First-principles data

Cl1 Hf1 I3 (P6<sub>3</sub>mc) | r2SCANh | computed band gap 4.14 eV